According to HSE06 on r²SCAN+rVV10 geometries, antipolar orthorhombic (Pbca) Hf0.5Zr0.5O2 (clamped to the polar phase's (101) plane at +3% biaxial strain, in its own lowest orientation, one quasi-random Hf16Zr16O64 cell) (remark: not checked against measurements) has a calculated E_gap of 5.47 eV.